First-principles data

- orthorhombic BaLuInSe4 (space group Pnma, no. 62): r²SCAN+rVV10 enthalpy of formation -1.72 eV/atom
- monoclinic Ac3Al3Si3O12N2 (space group C2, no. 5): r2SCAN meta-GGA enthalpy of formation -3.15 eV/atom
- orthorhombic La2CoGe (space group Pmmn, no. 59): r2SCAN meta-GGA enthalpy of formation -0.44 eV/atom
- BaPt2 (space group P6/mmm): DFT (PBE) enthalpy of formation -0.75 eV/atom
- glaserite-type K3ScV2O8: r2SCAN meta-GGA enthalpy of formation -2.79 eV/atom
- B20 PdAl: r2SCAN meta-GGA enthalpy of formation -0.93 eV/atom; vs measured: PdAl (phase not stated): formation enthalpy = -180 kJ/mol
- hexagonal Tl3OBr (space group P63/mmc, no. 194): r²SCAN+rVV10 enthalpy of formation -0.78 eV/atom
- 1T-ZrS2: r²SCAN+rVV10 enthalpy of formation -1.80 eV/atom; vs measured: formation enthalpy = -135.3 kcal/mol (298 K)
- ZrSb (space group P213): r2SCAN meta-GGA enthalpy of formation -0.81 eV/atom
- monoclinic AgTa3O8 (space group C2/c, no. 15): r2SCAN meta-GGA enthalpy of formation -2.73 eV/atom
- tetragonal La2Ni2In (space group P4/mbm, no. 127): r2SCAN meta-GGA enthalpy of formation -0.44 eV/atom
- hexagonal ThIrSn (space group P-62m, no. 189): r2SCAN meta-GGA enthalpy of formation -0.97 eV/atom